Computed values

| crystal | case | functional | shortest Ir-Ir distance within the cluster [Å] | shortest distance to a surface Cu atom [Å] | net Bader charge on the cluster [e] | net Hirshfeld spin moment on the cluster [μB] | adhesion energy against the free cluster frozen in this shape (positive if bound) [eV] |
|---|---|---|---|---|---|---|---|
| cluster of 5 Ir atoms on Cu(100) | lowest heaped or upright form | r2SCAN+rVV10 | 2.49 | 2.48 | -0.90 | 3.1 | 12.27 |